Simulation summary

BeGaAlSe₄ [I-4], -0.8% biaxial strain in the (001) plane by HSE → cell parameter a 5.389 Å, lattice parameter c 10.76 Å, theoretical density 4.483 g/cm^3, average nearest-neighbour interatomic distance 2.292 Å, shortest Al–neighbor distance in the first coordination shell 2.399 Å, maximum distance from Al to its first-shell neighbors 2.399 Å
NbPd₄ [I4/m], -1.5% biaxial strain in the (001) plane, other dimensions held by AM05 → density of states within about 0.2 eV of the Fermi energy 0.756 states/eV per atom, strain-induced change in total energy 10.30 meV/atom, mean in-plane stress (negative in compression) -7.834 GPa
NdGeBi [Cmcm] by r²SCAN → V/N 27.7 Å³ per atom
Zn₄S₃Se [Amm2] by r²SCAN → softest optical mode frequency at q = 0 (negative if unstable) 63.01 cm-1, lattice thermal conductivity (κxx + κyy + κzz)/3 at 300 K 19.89 W/mK, directionally averaged lattice thermal conductivity at 300 K without isotope scattering 20.94 W/mK
GaAlN₂ [P3m1], at 12 GPa by LDA → computed Eg 3.44 eV
BaCa₂SrNb₂O₉ [P-3m1] by GGA-PBEsol (remark: doubtful) → harmonic mean of the directional hole effective masses 1.921 m0
NaMgCuF₆ [P312] by HSE → computed Eg 4.19 eV
YMn2Hg [R3m] by GGA-PBEsol (remark: doubtful) → softest optical mode frequency at q = 0 (negative if unstable) 107.5 cm-1
Cu2CdGeS2Te2 [Fmm2] by r²SCAN → V/N 24.0 Å³ per atom
ZrSi₃C₄ [P-4m2], on the lattice of TiSi3C4 by GFN1-xTB (tight binding) → computed minimum direct band gap 1.026 eV
hafnium dioxide [Pbcn] by HSE06+BSE → electron–hole binding energy of the lowest direct excitonic state 0.640 eV, excitation energy of the lowest-lying bright excitonic state 5.797 eV, refractive index at 589 nm including excitonic effects 2.099; vs experimental value: HfO2 (phase not stated): refractive index = 1.95 (infrared)
calcium silicon nitride [I-42d] by HSE (remark: without LO-TO splitting) → highest optical phonon frequency at Γ 937 cm-1
InSnI₃ [C2/m] by GGA-PBEsol (remark: doubtful) → static k value 27.6
MgGe₂ [R-3m] by HSE → V/N 20.9 Å³ per atom
MgZn₄SSe₄ [I-4m2], +2% uniaxial strain along [001] by r²SCAN (remark: without LO-TO splitting) → highest optical phonon frequency at Γ 348 cm-1
TaSi2C3 [P3m1], +2% uniaxial strain along [0001] by LDA+SOC → density of states within about 0.2 eV of the Fermi energy 0.436 states/eV per atom
SrCa₂Se₃ [P-3m1] by GGA-PBEsol → Debye temperature from elastic wave velocities 306.9 K
Co4Ni4As3P [I4mm] by r²SCAN → E_form -0.23 eV per atom
kagome iron germanide, -3.6% uniaxial strain along [1-100], other dimensions held by r²SCAN → average nearest-neighbour interatomic distance 2.447 Å, shortest Fe–neighbor distance in the first coordination shell 2.426 Å, maximum distance from Fe to its first-shell neighbors 2.497 Å
AgInGa₄S₄Se₄ [P-42m] by r2SCAN+D4 → E_form -0.71 eV per atom
Ir₂PtNi [Pmmm] by SG4 (remark: without LO-TO splitting) → highest optical phonon frequency at Γ 227 cm-1
CeSH [P6₃/mmc] by GGA-PBEsol → E_form -1.51 eV per atom
Ag₂CdZn₃AlGaS₈ [P1] by r²SCAN → static k value 8.5
NbZrW [Imma], on the lattice of NbVW by GGA-PBEsol → density of states within about 0.2 eV of the Fermi energy 0.764 states/eV per atom, directionally averaged bare plasma frequency 4.838 eV, directionally averaged resistivity–mean free path product 10.27 10⁻¹⁶ Ω m²
8H-ZnS [P63mc], -1.2% biaxial strain in the (10-10) plane by HSE → computed Eg 3.34 eV; vs experimental value: unstrained ZnS (8H, P63mc): band gap = 3.83 eV
Pb₃ZnS₄ [Amm2] by r²SCAN (remark: without LO-TO splitting) → highest optical phonon frequency at Γ 283 cm-1
MgScTiCSn [Pmmm], +2.25% uniaxial strain along [010] by HSE03 → V/N 17.0 Å³ per atom
In₂Te₂BrI [Cm] by RS-DDH → computed minimum direct band gap 2.416 eV
CsKS [P4₂/mmc] by LDA → computed Eg 1.59 eV
V5Ni [Cmmm], at 6 GPa by r²SCAN (remark: without LO-TO splitting) → highest optical phonon frequency at Γ 320 cm-1
ScLiO₂ [R-3m] by PBEsol+U → electron band mass 0.56 m0
Zr₂Ru [P-3m1] by r²SCAN → theoretical density 8.358 g/cm^3, average nearest-neighbour interatomic distance 2.805 Å, cell parameter a 4.785 Å, lattice parameter c 5.682 Å, ⟨dNN⟩ (Zr site, 8-fold coordination) 2.910 Å